transition-state theory on HSE06-D3(BJ)//r2SCAN+rVV10 predicts that the etch step (*O)3Si(CH3) + HF(g) → (*O)2SiF(CH3) + *OH (HF breaking the Si-O back bond) on amorphous SiO2 slab with 4.1 Si-bound CH3 groups per nm² of surface (four-coordinate Si site, Si-O = 1.62/1.64/1.67 Å and Si-C = 1.85 Å in the initial state, 1.62 Å bond dissociates, 1.45 nm² periodic cell) (remark: r2SCAN+rVV10 missed its lab check on barriers; may include the release of crowding strain; one patch of a glass that a learned potential made; one site of one small amorphous model) has a common logarithm of the rate in s⁻¹ per empty site for crossing the barrier from the gas at 1 Torr and 25 °C of -11.3, a common logarithm of the rate in s⁻¹ per empty site for crossing the barrier from the gas at 1 Torr and 250 °C of -5.4, a common logarithm of the rate in s⁻¹ per empty site for crossing the barrier from the gas at 1 Torr and 600 °C of -2.3, a log10 of the rate constant in s⁻¹ for passage from the adsorbed state through the TS at 25 °C of -7.7, a log10 of the rate constant in s⁻¹ for passage from the adsorbed state through the TS at 250 °C of 0.5 and a log10 of the rate constant in s⁻¹ for passage from the adsorbed state through the TS at 600 °C of 4.9. transition-state theory on rev-vdW-DF2//r2SCAN+rVV10 gives the reaction SiH3CH3(g) → SiH3* + CH3* (dissociative adsorption) at the two atoms of one dimer (bare Si and bare Si) on H/Si(001)-(2×1), H-covered everywhere but the reaction site (2.36 nm² surface cell) (remark: r2SCAN+rVV10 missed its lab check on barriers) a lg(r/s⁻¹) per free surface site, gas → TS, 1 Torr, 400 °C of -4.4, a lg(r/s⁻¹) per free surface site, gas → TS, 1 Torr, 600 °C of -2.9, a lg(r/s⁻¹) per free surface site, gas → TS, 1 Torr, 800 °C of -1.8, a lg(r/s⁻¹) per free surface site, gas → TS, 1 Torr, 1000 °C of -1.1, a common logarithm of the rate constant in s⁻¹ for the adsorbed reactant to cross the barrier at 400 °C of 3.3 and a common logarithm of the rate constant in s⁻¹ for the adsorbed reactant to cross the barrier at 600 °C of 5.4.